With PET-OMat-S (machine-learned potential), we obtain for PbFCl-type BaFBr ([110] axis strained uniaxially by -1.2%) an energy relative to the unstrained cell of 0.583 meV/atom and a uniaxial stress, positive in tension of -0.587 GPa. With DFT (PBEsol), we obtain for tetragonal CsTiICl₂ [P4/mmm] ([100] axis strained uniaxially by -0.75%) a volume of 29.2 Å³/atom. Calculations on orthorhombic Ni₅Au₇AgSn₃ [Amm2] with DFT (PBEsol) yield a volume of 15.8 Å³/atom. Calculations on trigonal Pt₅S₇Se₃ [P3m1] (30% unlike-species pairs, P3m1 ordering) with MACE-MPA-0 (machine-learned potential) (remark: doubtful: it includes the strain energy of another functional's geometry) yield an energy relative to the P3m1 order with 20% unlike pairs of -6.319 meV/atom. With PET-MAD-S 1.6 (machine-learned potential), we obtain for monoclinic WRu₃O₈ [P2/m] (+4.5% (001) biaxial strain, out-of-plane dimension fixed) an energy relative to the unstrained cell of 61.57 meV/atom and a mean in-plane stress, positive in tension of 19.00 GPa. Calculations on Hf3Zr2N5 [R-3m] with DFT (PBE) yield a lowest optical phonon at the zone centre (negative if imaginary) of 83.20 cm⁻¹. Calculations on monoclinic Ru₃Mo₅ [C2/m] with DFT (PBEsol) yield a density of 11.09 g/cm³, a mean distance to the nearest neighbour of 2.589 Å, a lattice constant a of 10.02 Å, a lattice constant b of 8.781 Å, a lattice constant c of 2.700 Å and a β of the conventional cell of 99.31 °. Calculations on SnSe [P63/mmc] with RPBE (remark: doubtful: it includes the strain energy of another functional's geometry) yield an energy relative to the Pnma structure of 61.44 meV/atom. With PET-OMAD-S (machine-learned potential), we obtain for orthorhombic Hf₂ZrTi₂N₅ [Imm2] a volume of 10.7 Å³/atom. Calculations on tetragonal ZnMg₃O₄ [P4mm] with DFT-LDA yield a volume of 14.5 Å³/atom. With LAK, we obtain for tetragonal LaYAl₂O₆ [P4/mmm] (remark: doubtful) a hole mass (harmonic mean over directions) of 0.882 m_e. With DFT (PBEsol), we obtain for PtPdNi2Ge4 [Pm] (-2.25% uniaxial strain along [010]) a longest distance from Pt to its first shell of neighbours of 2.930 Å and a mean transverse strain of 0.892 %. With PET-MAD-S 1.6 (machine-learned potential), we obtain for orthorhombic SrTiO₃ (strontium titanate) [Amm2] ([100] axis strained uniaxially by +0.8%) an energy relative to the unstrained cell of 0.620 meV/atom and a uniaxial stress, positive in tension of 2.083 GPa. Calculations on OsSi [Pm-3m] (+3% shear strain between [110] and [001]) with optB88-vdW (remark: doubtful) yield a density of states within about 0.2 eV of the Fermi level of 0.142 states/eV per atom. Calculations on monoclinic Ga₄Al₄N₇P [Cm] with DFT (PBEsol) yield a volume of 11.9 Å³/atom. With DFT (PBE), we obtain for tetragonal TiSiO₄ (titanium orthosilicate) [I-4] (lattice fixed to that of SnSiO₄) a theoretical band gap of 4.30 eV.